{"compound": "In3Hg2Na3Te8", "space_group": "P-4, tetragonal", "method": "DFT-PBEsol", "mean atomic volume [Å3/atom]": 36.9}
{"compound": "TiSeTe", "space_group": "P63mc", "method": "PBEsol+DMFT", "largest long-lived d-shell local moment in the paramagnetic state [Bohr magnetons]": 0.106, "largest instantaneous d-shell magnetic moment [Bohr magnetons]": 1.512, "mass enhancement m*/m": 1.154}
{"compound": "PtSiGe", "space_group": "Pmn21", "method": "PET-OMat-S (machine-learned potential)", "mean atomic volume [Å3/atom]": 17.3}
{"compound": "WPd3Se5", "space_group": "R3, rhombohedral", "method": "SOGGA", "formation energy [eV per atom]": -0.09}
{"compound": "Al4Ga3InAs8", "space_group": "R3m, rhombohedral", "method": "DFT-PBEsol", "remark": "without LO-TO splitting", "ω_max(Γ) [1/cm]": 377}
{"compound": "WTiSSe3", "space_group": "P3m1, trigonal", "method": "DFT (LDA)", "N(E) within ~0.2 eV of EF [states/eV per atom]": 0.342}
{"compound": "BiCdSrF", "space_group": "P4/nmm, tetragonal", "system": "[110] axis strained by +2%, remaining dimensions unchanged", "method": "DFT-r2SCAN", "elastic strain energy [meV atom⁻¹]": 2.017, "uniaxial stress σ (positive in tension) [GPa]": 1.284}
{"compound": "In3NP2", "space_group": "P63mc", "method": "PET-MAD-S 1.6 (machine-learned potential)", "mean atomic volume [Å3/atom]": 22.1}
{"compound": "ordered Mg0.25Cd0.75S", "space_group": "R3m, rhombohedral", "system": "under biaxial strain of -1.5% in the (10-10) plane", "method": "r2SCAN+D4", "calculated smallest direct gap [eV]": 1.876}
{"compound": "Pb3Ca2O8", "space_group": "C2/m, monoclinic", "method": "DFT-r2SCAN", "calculated smallest direct gap [eV]": 1.847}
{"compound": "AlTi2", "space_group": "P6_3/mmc, hexagonal", "method": "DFT (LDA)", "mean atomic volume [Å3/atom]": 15.6}
{"compound": "ZrZn6", "space_group": "Fm-3m", "method": "DFT-HSE06", "remark": "doubtful", "N(E) within ~0.2 eV of EF [states/eV per atom]": 0.595}